Compound  Symmetry  System  Theory  Remark  Enthalpy of formation [eV atom⁻¹]
PdPbS4  P2/m, #10  -  DFT-LDA  -  -0.37
FeMnCo2Ni8  P-31m  -  MACE-MPA-0 (machine-learned potential)  -  -0.01
CaMnF6  P312, #149  -  r²SCAN  -  -3.28
PdCu4Mg3Zn  Fmm2, #42  -  HSE  doubtful: it includes the strain energy of another functional's geometry  -0.21
NaMoGa2F6  Fm-3m, #225  -  GGA-PBEsol  -  -1.98
Cu5Zn2Ga  I4/mmm  -  MACE-MPA-0 (machine-learned potential)  -  -0.10
HfAlGe  Cmcm, #63  -  MS2  doubtful: it includes the strain energy of another functional's geometry  -0.50
Hg2Cd2S3Te  Cm, #8  -  GGA-PBEsol  -  -0.33
HfNb3Co8Al4  Pm-3m, #221  -  r²SCAN  -  -0.50
Zr2CuAs2  P63/mmc, #194  -  HSE  -  -0.94
Mo2WIr3AlGe2  Pm, #6  -  optPBE-vdW  doubtful: it includes the strain energy of another functional's geometry  -0.03
SnCdZnSe3  Imm2  -  PET-OMAD-S (machine-learned potential)  -  -0.41
W3Pt2  P63/mmc  -  vdW-DF-C09  doubtful: it includes the strain energy of another functional's geometry  0.79
Ti3TaCd2C2  P3m1, #156  -  GGA-PBEsol  -  -0.57
Hf3Ga2  P4/mbm, #127  -  HSE  -  -0.50
Pb3Cd2S5  I4/mmm, #139  -  HSE  -  -0.57
GeBiGaTe4  -  atomically thin sheet  PET-OMAD-S (machine-learned potential)  -  -0.14
HfTiSn4Al6  I-42m, #121  -  r²SCAN  -  -0.13
C6H6N2OS2  P21, #4  -  r²SCAN+D3(BJ)  -  -0.11
Pb2HgSnS4  Pmm2  -  HSE  doubtful: it includes the strain energy of another functional's geometry  -0.34
Cs2CaClI3  Immm, #71  -  BEEF-vdW  -  -1.99
Cs4In4As3P  P1, #1  -  r²SCAN+SOC  doubtful: it includes the strain energy of another functional's geometry  -0.57
Be2ZnSSe2  Cmc21, #36  -  GGA-PBEsol  -  -0.82
YGeNO2  Imma, #74  -  GGA-PBEsol  -  -1.94